formula	symmetry	case	functional	remark	result
TaMo₇N₈	Cm, #8	C_N defect (site 5 of 6), 1 out of 16	HSEsol	-	density of states N(E) averaged over approximately E_F ± 0.4 eV 0.288 states/eV per atom
U3FePt2Ga3	P-6	-	SOGGA	doubtful	density of states N(E) averaged over approximately E_F ± 0.4 eV 1.513 states/eV per atom; near-E_F spin polarization 53.46 %; max. atomic spin moment m_s 1.528 μ_B
TiAl3-type Pd3In	I4/mmm	Sb substituting for Pd (site 2 of 2), 6.67% Sb	MS0	-	density of states N(E) averaged over approximately E_F ± 0.4 eV 0.427 states/eV per atom
ruthenium dioxide (RuO₂)	P4₂/mnm, #136	H_O defect, 1 out of 16	hybrid DFT (HSE06)	-	density of states N(E) averaged over approximately E_F ± 0.4 eV 0.248 states/eV per atom
VNi	Pnma, #62	-	DFT (r2SCAN)	-	density of states N(E) averaged over approximately E_F ± 0.4 eV 0.965 states/eV per atom
Fe4Co8Si3Ge	Pm-3m	-	DFT (PBEsol)	-	density of states N(E) averaged over approximately E_F ± 0.4 eV 1.147 states/eV per atom; near-E_F spin polarization -69.25 %; max. atomic spin moment m_s 2.678 μ_B; magneto-crystalline anisotropy energy per atom (positive values indicate an easy axis) 0.000 meV atom⁻¹; magneto-crystalline anisotropy energy (MAE) per volume (positive values favour an easy axis) 0.000 MJ/m³; element-resolved orbital moment for the most magnetic element 0.069 μ_B
Sr₂PtNi₃Sb₄	P-4m2, #115	V_Sb[0] defect (site 2 of 3), 30 atoms/cell	BEEF-vdW	-	density of states N(E) averaged over approximately E_F ± 0.4 eV 0.594 states/eV per atom
Ca₄RhPd₃	P4/mmm, #123	-	v2-sregTM	-	density of states N(E) averaged over approximately E_F ± 0.4 eV 0.398 states/eV per atom
TaWSSe₃	P3m1, #156	-	DFT (r2SCAN)	-	density of states N(E) averaged over approximately E_F ± 0.4 eV 0.339 states/eV per atom
ScPd2Cu	P4/mmm	Co substituting for Cu, 1 in 8	hybrid DFT (HSE06)	doubtful	density of states N(E) averaged over approximately E_F ± 0.4 eV 0.103 states/eV per atom
Co₃NiO₈	R-3m, #166	Ni_Co[0] defect, 24 atoms/cell	rVV10	-	density of states N(E) averaged over approximately E_F ± 0.4 eV 0.639 states/eV per atom; near-E_F spin polarization -53.48 %; cell spin magnetic moment 4.88 μ_B; max. atomic spin moment m_s 0.718 μ_B
Nb₂RhAu₂	Immm, #71	Nb_Au[0] defect, 35 atoms/cell	N12	-	density of states N(E) averaged over approximately E_F ± 0.4 eV 0.761 states/eV per atom